First-principles data

With PBE, we obtain for orthorhombic MnNi<sub>2</sub>Ge<sub>2</sub> (Cmcm, No. 63) ([010]–[100] shear strain: +1.8%) a density of states within about 0.2 eV of the Fermi energy of 0.437 states/eV per atom, an electron spin polarization in an energy window around E<sub>F</sub> of 6.01 %, a largest atomic spin magnetic moment of 3.481 μB, a strain energy of 0.691 meV/atom and a σ<sub>shear</sub> of 0.874 GPa. Calculations on tetragonal In<sub>6</sub>AlAs<sub>7</sub> (I-4m2, No. 119) (uniaxial [110] strain of -1.5%) with PBEsol yield a strain energy of 0.932 meV/atom and a uniaxial normal stress (compression negative) of -0.724 GPa. Calculations on tetragonal Ba<sub>2</sub>MnHgS<sub>4</sub> (P4/mmm, No. 123) ([100]–[001] shear strain: +4.5%) with r²SCAN yield a density of states within about 0.2 eV of the Fermi energy of 0.211 states/eV per atom, an electron spin polarization in an energy window around E<sub>F</sub> of -70.51 % and a largest atomic spin magnetic moment of 3.939 μB. Calculations on cubic ordered Sn<sub>0.125</sub>Si<sub>0.875</sub> (P-43m, No. 215) with LDA yield a G<sub>VRH</sub> of 57.82 GPa, a Young's modulus (Voigt–Reuss–Hill average) of 142.2 GPa, an elastic modulus C<sub>11</sub> of 146.5 GPa, an elastic modulus C<sub>12</sub> of 58.18 GPa, an elastic modulus C<sub>44</sub> of 69.25 GPa and a Poisson's ratio (Voigt–Reuss–Hill average) of 0.230. With rev-vdW-DF2, we obtain for monoclinic ZrWN (Cm, No. 8) a density of states within about 0.2 eV of the Fermi energy of 0.343 states/eV per atom. Calculations on tetragonal Nb<sub>2</sub>CN (I4/mmm, No. 139) with PBE yield a mean atomic volume of 11 Å³/atom. Calculations on monoclinic ordered Hf<sub>0.4</sub>Zr<sub>0.2</sub>Ti<sub>0.4</sub>N (Cm, No. 8) (ε<sub>biax</sub> = +1.2% in the (010) plane) with rev-vdW-DF2 yield a density of states within about 0.2 eV of the Fermi energy of 0.404 states/eV per atom. Calculations on a sheet of TiSnS<sub>4</sub> (in the unit cell of TiSnSe<sub>4</sub>) with PBEsol yield a mean nearest-neighbour distance of 2.486 Å, a vertical height h between the lowest and highest atoms of 2.779 Å and an average S-site bond length (3 nearest neighbors) of 2.525 Å. With PBE, we obtain for orthorhombic Cs<sub>2</sub>MnSnTe<sub>4</sub> (Fddd, No. 70) (under uniaxial strain of +3.6% in the [010] direction, other dimensions fixed) a mean nearest-neighbour distance of 3.087 Å, a minimum first-shell distance around Cs of 4.009 Å and a d<sub>max</sub> from Cs to its first coordination shell of 4.265 Å. Measurements on unstrained SnSe2 (CdI2 type, P-3m1) find a smallest direct gap of 1.62 eV (single crystal, 300 K, forbidden direct transitions, optical absorption edge). Calculations on 1T-SnSe2 (P-3m1) (-0.5% biaxial strain in the (0001) plane) with HSE06@PBE yield a calculated lowest direct bandgap of 1.598 eV. With RPBE, we obtain for cubic Co<sub>3</sub>RhAl<sub>4</sub> (Im-3m, No. 229) (in the unit cell of Ru<sub>3</sub>RhAl<sub>4</sub>) a density of states within about 0.2 eV of the Fermi energy of 0.489 states/eV per atom, an electron spin polarization in an energy window around E<sub>F</sub> of 23.20 % and a largest atomic spin magnetic moment of 0.111 μB. With PBEsol, we obtain for In2GaAlN4 (Cm) a minimum first-shell distance around Al of 1.863 Å and a d<sub>max</sub> from Al to its first coordination shell of 1.978 Å. With PBE, we obtain for rhombohedral LiAgF<sub>2</sub> (R-3m, No. 166) (remark: doubtful: it includes the strain energy of another functional's geometry) a structural energy difference relative to the Cm form of -35.50 meV/atom. With PBE, we obtain for cubic hafnium(IV) sulfide (Pa-3, No. 205) a mean atomic volume of 21 Å³/atom. Calculations on orthorhombic WAl<sub>2</sub> (Cmmm, No. 65) with PBEsol yield a density of states within about 0.2 eV of the Fermi energy of 0.640 states/eV per atom. Calculations on rhombohedral ordered Ta<sub>0.5</sub>Nb<sub>0.5</sub>C (R-3m, No. 166) with PBEsol yield a formation energy from the elements of -0.7 eV/atom.